First-principles data

Crystal & Space group & Case & Method & E$_{form}$ [eV/atom] \\
\hline
Ga$_{14}$Li$_3$ & R3m & - & r²SCAN & -0.17 \\
Cl$_6$FeMn$_2$ & P4$_2$/mnm & - & r²SCAN+U & -1.48 \\
IrPSi & Pmn2$_1$ & - & r²SCAN & -0.64 \\
B$_6$Nb$_2$Zr & P6/mmm & - & GGA-PBE & -0.83 \\
Mn3FeB4 & Imm2 & - & GGA-PBE & -0.46 \\
Cs2MgFe(CN)6 & Fm-3m & no spin & r²SCAN+rVV10 & -0.43 \\
CsO$_3$V & Pbcm & - & GGA-PBE & -2.38 \\
K$_2$Te$_4$Zn$_3$ & C222 & - & HSEsol & -0.77 \\